First-principles data

antiparallel bilayer of SnS2 with its upper layer shifted 1/6 of the cell's long diagonal from AbC CbA stacking, under a vertical pressure of 2 GPa, sites lettered from the bottom, anions in capitals, AbC AcB is at 1/3 by r2SCAN+rVV10 (remark: not checked against measurements) → enthalpy relative to the AbC AcB stacking configuration 105.73 meV per unit cell, spacing of the atomic planes bounding the van der Waals gap 3.174 Å, potential step (top vacuum minus bottom vacuum) 4.9 mV
gaseous Mo(EtCp)2⁻, doublet, anion of: bis(ethylcyclopentadienyl)molybdenum by ωB97X-D3(BJ) → minimum Mo–C distance between central atom and ligand 2.242 Å, longest center-to-ligand Mo–C distance 2.253 Å, EtCp-Mo-EtCp angle 179 degrees
gas-phase reaction GaH<sub>2</sub>Br⁻ → GaHBr⁻ + H by ωB97M-V//ωB97X-D3(BJ) (remark: not checked against measurements) → ΔE of dissociation at 0 K 1.98 eV
Fd-3m Si with [Tl_Si] = 1.5×10²¹ cm⁻³ (3.12% of lattice sites), periodic dopants in charge state q = 0, undoped lattice parameters from r2SCAN, w/o SOC by HSE06 on r2SCAN geometries (remark: not checked against measurements) → valence band maximum minus Fermi energy for the pristine crystal with an equal number of holes in the rigid-band picture 0.394 eV, density of states at the Fermi energy for a rigid-band model of the pristine host with equal hole density 6.3e+21 per eV per cm³
bond scission of adsorbed Mo(CO)₆ that gives Mo(CO)₅* and CO* on Si-terminated MoSi₂(112) with the tetragonal crystal structure by RPBE//rev-vdW-DF2 (remark: this method puts whole depositions too far uphill) → reaction energy relative to isolated adsorbed species, without coadsorbate interactions -0.60 eV
wurtzite AlN:Ca (6.25% of cation sites) with compensating N vacancies (2.08% of N sites), cell and ions relaxed to zero stress, single Al<sub>45</sub>Ca<sub>3</sub>N<sub>47</sub> SQS cell by DFT-LDA → longitudinal bulk acoustic wave velocity along the c axis, open circuit 10.16 km/s
the product complex of the gas-phase ligand exchange SiF4 + Al(CH3)3 → SiF3CH3 + Al(CH3)2F, singlet by ωB97X-D3(BJ) → Al–F distance (bond formed in the reaction) 1.69 Å, Mayer bond index of the Al-F bond that the reaction creates 0.93
ligand exchange between [TeO(HO<sub>2</sub>)<sub>2</sub>(OH)<sub>3</sub>]⁻ and H<sub>2</sub>O<sub>2</sub> yielding [TeO(HO<sub>2</sub>)<sub>3</sub>(OH)<sub>2</sub>]⁻ and H<sub>2</sub>O in aqueous solution, ligand, in any protonation state: peroxide by r2SCAN-D4/SMD//B3LYP-D4 with 12 explicit outer waters (remark: not checked against measurements, and ωB97M-V/SMD's mean absolute error on binding constants is 1.8 log units) → log_10 K (25 °C) -3.8
H loss from Ta(NH<sub>3</sub>)F* to give Ta(NH<sub>2</sub>)F* and H* on the N-terminated (10-11) facet of epsilon-TaN by rev-vdW-DF2 → N-H separation at the saddle point for the dissociating bond 1.28 Å, ν<sub>imag</sub> of the transition state (magnitude, slab frozen) 1294 cm^-1, net adsorbate charge at the transition state from Bader analysis 0.87 e, zero-point energy correction to the forward activation energy -0.14 eV
bare (110) face of tungsten, HfCl4 adsorbed on a full inhibitor layer of benzotriazole (bound by benzotriazole → C6H5N3*; 2.0 per nm²), less one molecule per cell,, 1.48 nm² periodic slab, gas held at 10 Pa by transition-state theory on r2SCAN+rVV10 (remark: not checked against measurements; with estimated vibrations) → log10(equilibrium coverage) of the molecularly adsorbed species at 250 °C, as a fraction of sites and with reactions neglected 0.0
aqueous cleavage of the Si-N bond of Si(NH2)3-NHSiH3 (a cluster model of silicon nitride) by acetic acid, extra explicit waters: 3, etchant: 1 M, mechanism: associative, path: alternative to the lowest found by PBE0-D3(BJ)/SMD//B3LYP-D4 (remark: this method missed its lab check; ωB97M-V's Si-N barriers are far below those from measured etch rates) → maximum Gibbs energy rise from the reactants or any minimum to a later transition state at 25 °C 97.9 kJ/mol
amorphous In-Ga-Zn oxide (In:Ga:Zn = 4:1:1), In atom (neighbours O at 2.09, 2.11, 2.12 and 2.17 Å; nearest metal In at 3.16 Å; 2.32 Å from the defect) with the most spin in its sphere at an O vacancy (charge +1; the missing O was bonded to 3 In and 1 Zn; nearest metals In at 2.2 Å, In at 2.3 Å, Zn at 2.6 Å, In at 2.6 Å and Ga at 3.3 Å) by HSE06 on r2SCAN geometries (remark: not checked against measurements; a learned potential made the glass; it may ionize in a larger cell; this method's Ga and In couplings were 30 to 70% too small in two measured radicals; the isotropic part lacks core polarization; this form is never the stable one in HSE06) → A<sub>iso</sub>(¹¹⁵In) 2363 MHz, ¹¹⁵In hyperfine interaction along the principal axis of weakest coupling 2317 MHz, middle eigenvalue of the In-115 hyperfine matrix (ordered by magnitude) 2320 MHz, principal value of A(¹¹⁵In) with the largest magnitude 2452 MHz
ion-pair production in the gas phase (e + CHF<sub>2</sub>CF<sub>2</sub>CH<sub>2</sub>F → CHF<sub>2</sub>CFCH<sub>2</sub>F⁺ + F⁻ + e), parent molecule: 1,1,2,2,3-pentafluoropropane by ωB97M-V//ωB97X-D3(BJ) (remark: not checked against measurements) → thermochemical threshold E<sub>th</sub>(0 K) 10.33 eV
single Ni atom on freestanding 1T-PtSe<sub>2</sub> monolayer with one Se vacancy in the top Se layer by RPBE on r2SCAN+rVV10 geometries (remark: not checked against measurements) → penetration barrier from above, relative to the landing site 1.37 eV
bare TiN(100), surface Ti atom (bonded to 5 N, and to C of the adsorbate; 0.1 Å below the adsorbate-free surface's top heavy atom) beside intact adsorbed (benzene)(1,3-cyclohexadiene)ruthenium, coverage 0.86 per nm² by PBEsol ΔSCF on r2SCAN+rVV10 geometries (remark: its lab check passed, but had no case like this; partly dissociated, with a bond stretched by over 18%) → Ti 2p3/2 chemical shift referenced to the substrate's own Ti 2p3/2 line 0.04 eV
hexagonal TaSi<sub>2</sub> (tantalum silicide) (space group P6<sub>2</sub>22, #180), Na in solid solution, element-rich limits at μ<sub>i</sub> = μ<sub>i</sub>(pure element) or where a vacancy formation energy reaches zero, other compounds neglected by r2SCAN meta-GGA (remark: not checked against measurements) → Ta-rich equilibrium activation enthalpy of interstitial diffusion, with its most stable site as the zero of energy 5.14 eV, Si-rich equilibrium activation enthalpy of interstitial diffusion, with its most stable site as the zero of energy 4.97 eV